| formula | space group | case | theory | result |
|---|---|---|---|---|
| GeLi₂O₄Zn | Pc | - | HSE06 | calculated bandgap 5.09 eV |
| CaLa2N | R-3m | no spin | r2SCAN | calculated density 4.56 g/cm^3; cohesion energy 4.41 eV per atom; density of states at the Fermi level 1.125 per eV per atom |
| AlGaTe₄Zn | I4̄ | - | r2SCAN | calculated density 5.16 g/cm^3; formation energy with respect to competing phases 0 meV per atom; cohesion energy 2.94 eV per atom |
| K₃S₃Sb | P2₁3 | - | r2SCAN+rVV10 | bulk modulus B 19 GPa |
| CaRhSi₂(100) | Cmcm | - | r2SCAN | surface energy per unit area 1.23 J/m² |
| Ti2NbSn | Cmcm | - | r2SCAN | shear modulus 61 GPa; modulus of elasticity 159 GPa |
| Cu₂MgSe₄Si | I4̄2m | - | r2SCAN with the gap of HSE06, with independent particles | imaginary refractive index k of the film at 248 nm 1.44; optical constant n of the film at a wavelength of 248 nm 2.56 |
| mitrofanovite Pt3Te4 | R-3m | - | r2SCAN+rVV10 | magnetization M 0.00 μ_B/atom |
| In₂MoO₆ | P4₂/mnm | - | HSE06 | κ_lat (a axis, 300 K, HSE06 BTE) 6.02 W/m·K; lattice contribution to the thermal conductivity along b at 300 K (Boltzmann transport, HSE06 hybrid functional) 6.02 W/m·K; κL,c (300 K, BTE, HSE06) 5.56 W/m·K; thermal-conductivity-weighted median phonon mean free path at 300 K from HSE06 BTE calculations 14.2 nm; isotropic average of κl at 300 K in the absence of isotopic disorder (HSE06 Boltzmann transport calculation) 5.89 W/m·K; relative weight of the four-phonon channel in the scattering of phonons that carry heat, from HSE06-based Boltzmann transport at 300 K 9.9 % |
| BaSe₃Y₂ | P3̄m1 | - | r2SCAN | r2SCAN electron-phonon resistivity at 300 K in the lowest-resistivity direction, including any SOC correction 33.83 μΩ·cm |
| N₂NbY | P6₃/mmc | - | r2SCAN | calculated density 7.15 g/cm^3; formation energy with respect to competing phases 2 meV per atom; cohesion energy 6.67 eV per atom |
| GeSiTe3 | P-1 | (001) surface | r2SCAN+rVV10 | IP 5.42 eV |